Calculated properties

compound  symmetry  system  method  remark  phonon frequency (below which 50% of the heat is carried) [THz]  phonon mean free path (below which 50% of the heat is carried) [nm]
IGZO  No. 160  lithium incorporated on the indium sublattice, modeled as ordered, q = -2 defects at 1E20/cm³, 300 K, single-mode relaxation-time approximation, no phonon scattering by electrons or holes  PBEsol (partly with r2SCAN force constants) + T-matrix and Boltzmann transport  the same calculation in r2SCAN missed its lab check on dopants that give free carriers; the defect's scattering is probably a little low; the real, disordered material conducts heat much less well; rough, as an atom is too loosely held to be harmonic  1.4  230
rock salt magnesium monoxide  -  phosphorus incorporated on the magnesium sublattice, charge state +1, free-carrier scattering neglected, defect concentration 1 × 10²⁰ cm⁻³, T = 300 K, RTA  r2SCAN + T-matrix and Boltzmann transport  this method missed its lab check on dopants that give free carriers; the defect's scattering is probably a little low  5.2  31